First-principles data

compound  case  method  remark  result
nitrogen interstitial at the Σ75 asymmetric grain boundary (3 -4 0)/(2 -11 10) in face-centered cubic copper, misorientation angle 52.2°  90 sites prescreened with a machine-learned potential, this one at rank 64 from the most stable, 1.04 solute atoms per square nanometre  r2SCAN meta-GGA  not checked against measurements  segregation energy relative to the most stable bulk Cu site (negative = bound) -0.28 eV
O diffusing along the Cu(111)/TiN(111) CSL interface (Ti termination)  near-coincidence 4:3 cell, rotated through 30°, TiN layer under -2.4% and -2.4% in-plane strain  DFT (PBEsol)  the same calculation in r2SCAN missed its lab check; an idealized interface  segregation energy relative to the most stable site in bulk Cu (negative = favourable) -3.05 eV